- alpha-quartz SiO2, complex of substitutional Ge on the Si site and the Na interstitial, charge 0, spin 1/2, about C1 symmetry, nucleus: O with 1 Si at 1.60 Å, 1 Ge at 1.91 Å and 1 Na at 2.41 Å, 1.91 Å from the atom with the most spin: DD-PBE0 on HSE06 geometries (remark: this charge is never the stable one) ¹⁷O A_iso -133 MHz, axial component of the ¹⁷O hyperfine tensor, (A∥ − A_iso)/2 -28.5 MHz, ¹⁷O quadrupolar coupling constant CQ 4.19 MHz, spin density integrated over the atom's Voronoi cell 0.173 electrons
- the reaction N2H4* → 2 NH2* on Ir(111) precovered with 1.9 (Cp) per nm², 1.61 nm² cell: RPBE//rev-vdW-DF2 (remark: the layer has a lower arrangement that the search missed) forward barrier Ea,fwd, referenced to the adsorbed reactant 0.61 eV
- single free-standing layer of hexagonal BN, one impact of a neutral 25 eV Kr atom, incident along the normal, on a line that passes 0.71 Å from B at the top and 0.73 Å from N at the top, slab at 0 K, at the moment of the greatest force on the projectile: r2SCAN+rVV10 on r2SCAN geometries (remark: not checked against measurements; one trajectory, not a mean) potential energy referenced to the undisturbed surface and a distant projectile 8.87 eV
- θ-Al2O3 (space group C2/m), F on O's site next to Mg on Al's site, in its lowest form at each charge: HSE (remark: not checked against measurements) lowest eigenvalue of the elastic dipole tensor in charge state -2, with the Fermi level at the VBM (positive for lattice expansion) 7.8 eV, P2 (principal elastic dipole components ordered P1 ≤ P2 ≤ P3, positive = expansive), q = -2, EF = E_VBM 13.5 eV, highest principal component of the elastic dipole tensor, P_max (charge state -2, Fermi level at the valence band maximum, positive for expansion of the host) 19.2 eV
- amorphous SiO2/monolayer MoS2 stack, S atom (bonded to 3 Mo at 2.35 to 2.36 Å; 1.0 Å from the defect's centre; 1.6 Å into the monolayer MoS2 from the interface) at an S vacancy (charge 0; 1.5 Å into the monolayer MoS2 from the interface) in a stack: HSE06 ΔSCF on HSE06+D3(BJ) geometries (remark: atoms' shifts narrowly missed their lab check; one small model of the interface; includes a wider rearrangement of the stack; atoms move off their sites) S 2p core-level shift (CLS) referenced to the same atom in the defect-free cell -0.08 eV
- InN(0001)-(2×2)-In_ad, clean surface, reaction PH3(g) → PH2* + H* (dissociative adsorption; PH2 goes to the In rest atom and H to the In adatom) at an adatom and the nearest rest atom (bare In and bare In), 1.30 nm² surface cell: transition-state theory on HSE06-D3(BJ)//r2SCAN+rVV10 (remark: r2SCAN+rVV10 missed its lab check on barriers; its electronic state is in doubt) log rate (base 10, s⁻¹ per free site) with the gas at 1 Torr as the initial state, at 550 °C 4.7, log rate (base 10, s⁻¹ per free site) with the gas at 1 Torr as the initial state, at 700 °C 4.4
- the transition state of the gas-phase oxidative addition Ir(hfac)(CO) + CH4 → IrH(hfac)(CH3)(CO), singlet path, step 2 of 2; hfac: hexafluoroacetylacetonate: ωB97X-D3(BJ) unsigned imaginary frequency νi 616 1/cm, Hirshfeld group charge Q of the atoms originating from the first reactant -0.09 e
- Zr(NMe2)4 adsorbed on Ge(100)-(2×1), with one OH and one H on each dimer, and every OH on the same side of the row, coverage 0.78 per nm², reacted: ZrC8H25N4 (with H from the surface, on O): rev-vdW-DF2//r2SCAN+rVV10 (remark: not checked against measurements; other products may be lower) reactive adsorption energy from the gas (negative if exothermic) -2.42 eV
- pristine monoclinic ZrO2(-111), surface Zr atom (bonded to 5 O, and to F of the adsorbate; 0.7 Å below the adsorbate-free surface's top heavy atom) beside the adsorbed product of the step WF5* → WF4* + F* (earlier: WF6 dissociates at its bond to F), surface concentration Γ = 0.75 nm⁻²: PBEsol ΔSCF on r2SCAN+rVV10 geometries (remark: its lab check passed, but had no case like this; its calibration, in a metal, may not carry over; the product may have lower forms; less sure for a transition metal in a compound) Zr 3d5/2 binding energy (referenced to the vacuum level of the adsorbate-free surface, calibrated to one measured line) 186.42 eV
- orthorhombic Si2 Zr1 (space group Cmcm), substitutional Ca on the Zr site: r²SCAN Ca Bader charge 1.18 e, Ca site moment, m(Ca) 0 μ_B, relaxation volume ΔV_rel 7.5 Å^3, minimum Ca-Si distance 2.76 angstrom
- W_Ti defect at a depth of 4.5 Å in Si-terminated C49-TiSi2(021), lattice constants in the order a < c < b: rev-vdW-DF2 (remark: the real surface would probably be partly covered by its own adatoms) height of the tungsten atom over the uppermost atoms of the pristine surface -4.45 angstrom, distance of W from the ideal lattice position 0.05 angstrom, W–Si nearest-neighbour distance 2.59 angstrom, q_Bader(W) 0.18 e, maximal displacement magnitude among host atoms 0.05 angstrom
- Ge dangling bond back-bonded to three Ge atoms near the SiO2/Ge(001) interface, 1.1 Å into the Ge from interface 2, total charge +1, reaction: Ge-H → bare Ge + H in a nearby bond: r2SCAN + harmonic transition-state theory (remark: one path at one site in one model; a carrier stays in the bands, so the reacting atoms have another charge; only H's modes are counted; no tunnelling; not checked against measurements) forward-rate isotope ratio, H over D, at T = 125 °C 1.9, forward-rate isotope ratio, H over D, at T = 400 °C 1.6
- amorphous InGaZnO4, metal with a share of the trapped electrons at interstitial H (charge -1; with two electrons trapped on metals): LAK ΔSCF on r2SCAN geometries (remark: not checked against measurements; a learned potential made the glass; without the cell's charged background, about 0.2 eV higher per unit of positive charge; some sites may ionize in a larger cell; some sites aren't minima in HSE06; most sites include a lasting rearrangement of the glass; most sites are probably less stable than at charge +1) Zn 2p core-level shift (CLS) averaged over 24 Zn sites and referenced to the mean Zn binding energy in the defect-free film -0.15 eV, ΔEB(Zn 2p) relative to the Zn average in the defect-free film (minimum of 24 Zn sites) -0.95 eV, Eb(Zn 2p, highest of 24 Zn sites) − Eb(Zn 2p, defect-free film mean) 0.35 eV, mean Zn 2p core-level binding-energy shift over the 20 sites bonded to 3 O (relative to the Zn mean in the defect-free film) -0.19 eV
- S/Cu(100) with 1.0 S atoms nm⁻² adsorbed on the originally clean surface, reaction S(g) → S(surface), 1.01 nm² surface cell: r2SCAN+rVV10 (remark: this method missed its lab check) mean ΔE_rxn from zero up to this coverage -5.29 eV
- gaseous α-terpinene, name: 1-isopropyl-4-methyl-1,3-cyclohexadiene: binary-encounter-Bethe (BEB) theory on G0W0 levels//ωB97X-D3(BJ) (remark: not checked against measurements) electron energy at the ionization cross section maximum 72 eV
- Ca-Zr co-doped wurtzite AlN with 8.33% Ca and 8.33% Zr on the cation sites, Al40Ca4Zr4N48 SQS (one configuration), (0001) film strained biaxially by +2%, homogeneous +P to -P or reverse switching through the layered hexagonal structure: DFT-LDA (remark: the same calculation in r2SCAN+rVV10 missed its lab check; real films switch at far lower fields) forward-switching intrinsic Ec, from the steepest gradient of the energy–polarization path 20.2 MV/cm, Ec,int from the path's maximum slope, backward direction 19.6 MV/cm